{"compound": "Au", "system": "vacancy adjacent to substitutional manganese, in the lowest-energy configuration along its migration path", "method": "r2SCAN", "remark": "a rival form or path lies close; the same calculation in PBEsol missed its lab check", "relaxation volume [Å³]": -9.5}
{"compound": "Si", "system": "substitutional selenium, +1 charge state, S = 1/2, nearly tetrahedral (Td) symmetry", "method": "PBEsol on HSE06 geometries", "net spin on all the Se atoms [electrons]": 0.04, "net spin on all the Si atoms [electrons]": 0.96}
{"compound": "O at the Σ5 (001) twist boundary in face-centred cubic Rh", "system": "1 solute atom per 0.72 nm²", "method": "RPBE", "remark": "only its sign in r2SCAN was checked against measurements", "Rice-Wang change in the work of separation per solute atom (negative if embrittling) (solute left where the cleavage finds it) [eV]": -1.86}
{"compound": "the reaction SiH3F* → SiH3* + F* on Si-terminated tetragonal WSi2(112)", "method": "optB88-vdW//rev-vdW-DF2", "remark": "not checked against measurements", "reaction energy (each species adsorbed separately) [eV]": -1.20}
{"compound": "polar orthorhombic (Pca21) ZrO2 with Y on 6.25% of the cation sites, Sc on 6.25% of the cation sites and compensating vacancies on 3.12% of the O sites", "system": "stress-free, one quasi-random Zr28Y2Sc2O62 cell, uniform polarization reversal with oxygen crossing the cation planes, through Pbcm", "method": "PBEsol", "remark": "not checked against measurements; a more distorted form of the stress-free polar phase is lower", "switching barrier [meV per formula unit]": 141.8, "energy of the reversed state relative to the start, with the dopants left in place [meV per formula unit]": -2.2, "spontaneous polarization (half the charge switched along c) [μC/cm²]": 70.1}
{"compound": "gas-phase reaction Pt(CH3)2(cod) → Pt(CH3)2 + cod", "system": "cod: 1,5-cyclooctadiene", "method": "a collision-limit estimate on ωB97M(2)//PBE0-D3(BJ) with Lindemann falloff", "remark": "not checked against measurements", "log10 of an upper bound on the rate constant in s⁻¹ (300 °C, in 100 Pa of N2)": -3.2}
{"compound": "gas-phase dissociation B(allyl)Me2⁻ → BMe2 + allyl⁻", "method": "ωB97M-V//ωB97X-D3(BJ)", "remark": "not checked against measurements; the ion is at best metastable", "dissociation energy at 0 K [eV]": 2.63}
{"compound": "HfO₂ (amorphous, initially bare) after 2-for-1 substitution of F for O at 0.8 O sites per square nanometer", "system": "reaction O(surface) + F2(g) → 2 F(surface) + 1/2 O2(g), simulation cell with a 1.20 nm² cross-section parallel to the surface", "method": "rev-vdW-DF2//r2SCAN+rVV10", "remark": "not checked against measurements; one patch of a glass that a learned potential made", "mean reaction energy (from zero up to this coverage) [eV]": -5.77}
{"compound": "β-Si3N4", "space_group": "P63/m", "system": "Se on N's site, on the N site with 3 Si neighbours at a mean 1.74 Å, net spin 1 μB at charge -2 and 0 μB at charge -3", "method": "HISS", "remark": "it has rearranged away from the named sites; one charge is never the lowest (negative U); the carrier changes its orbital on the way; one vibration describes it poorly; such barriers missed their lab check, and real ones can be far lower", "Marcus capture barrier (electron capture at charge -2) [eV]": 0.01}
{"compound": "p(2×1)-O/Mo(110) (0.5 ML, threefold hollow)", "system": "O atom (bonded to C, and to 2 Mo of the surface) of intact adsorbed tBuCOOH, coverage = 0.89/nm2", "method": "r2SCAN on r2SCAN+rVV10 geometries", "Bader charge of O (ground state) [e]": -1.26, "Bader charge of O (with the core hole, counting its charge) [e]": -0.78, "adsorbate's gain of Bader electrons with the core hole (which overstates the charge transfer)": 0.53}
{"compound": "melt-quenched amorphous InGaZnO₄ (quench rate 270 K/ps)", "system": "O atom (bonded to 3 Ga; 2.19 Å from the defect) at an O vacancy holding two H (charge +2; as one H on metal and a hydroxyl; the missing O was bonded to 2 In and 2 Ga; nearest metals Ga at 1.8 Å, In at 2.0 Å, Ga at 2.4 Å, In at 2.6 Å and In at 3.7 Å)", "method": "LAK on r2SCAN geometries", "remark": "such values missed their lab check; a learned potential made the glass", "quadrupole coupling C_Q of ¹⁷O [MHz]": 5.44}
{"compound": "180° domain wall on (010) in ferroelectric orthorhombic Pca2_1 ZrO₂ with Y substituted for Zr at the wall", "system": "DW type: locally Pbca with tetragonal pattern inverted and no polar-layer offset, charge: -1, defect position in nonpolar parent cell: (0, 0, 0), DW area per defect: 54 Å², DW motion: O through the cation plane", "method": "LDA on r2SCAN+rVV10 geometries", "remark": "not checked against measurements; uncorrected for its images' field, which can attract the wall", "barrier for the wall to step through the defect (easier direction) [eV]": 0.735, "barrier for the wall to step through the defect (harder direction) [eV]": 0.771, "highest overall climb for the wall to pass the defect (easier direction) [eV]": 0.735, "highest overall climb for the wall to pass the defect (harder direction) [eV]": 0.771}
{"compound": "amorphous In-Ga-Zn-O (In:Ga:Zn = 3:2:1)", "system": "O atom (neighbours Ga at 1.92 Å (which has 5 O), In at 2.09 Å (5 O), In at 2.16 Å (6 O), In at 2.47 Å (5 O); 3.69 Å from the defect) at an O vacancy (charge +2; the missing O was bonded to 2 In and 2 Ga; nearest metals In at 2.2 Å, Ga at 2.2 Å, Ga at 2.3 Å, In at 2.4 Å and In at 3.0 Å)", "method": "HSE06 ΔSCF on r2SCAN geometries", "remark": "not checked against measurements; a learned potential made the glass; includes a lasting rearrangement of the glass; without the cell's charged background, about 0.2 eV higher per unit of positive charge", "core-level O 1s binding-energy shift (relative to its element's mean in the defect-free film) [eV]": -0.32}
{"compound": "(2×2)-O_hcp/Ru(0001) at θ_O = 0.25", "system": "surface Ru atom (bonded to 9 Ru, and to Cl of the adsorbate; 1.2 Å below the adsorbate-free surface's top heavy atom; one of 3 alike) beside reacted GeCl4 (split into Cl2Ge (on O and Ru) and 2 × Cl (on Ru)), coverage = 0.99/nm2", "method": "r2SCAN+rVV10", "remark": "other products may be lower", "shortest bond length Ru-Ru [Å]": 2.57, "longest bond length Ru-Ru [Å]": 2.72, "bond length Ru-Cl (to the adsorbate) [Å]": 2.44}
{"compound": "h-BN", "space_group": "P63/mmc", "system": "Ta on B's site", "method": "r2SCAN+rVV10", "distance from the Ta atom to its nearest neighbour, N (charge -1) [Å]": 1.97, "displacement of the Ta atom from the lattice site (charge -1) [Å]": 1.40, "distance from the Ta atom to its nearest neighbour, N (charge -2) [Å]": 2.01, "displacement of the Ta atom from the lattice site (charge -2) [Å]": 1.45}
{"compound": "amorphous In-Ga-Zn-O (In:Ga:Zn = 1:1:4)", "system": "O atom (bonded to 2 In and 2 Zn at 2.08 to 2.18 Å), defect-free, melt-quenched sample 2", "method": "r2SCAN with semicore states", "remark": "such values missed their lab check; a learned potential made the glass; the sign means little, as η is near 1", "quadrupole coupling C_Q of ¹⁷O [MHz]": 2.10}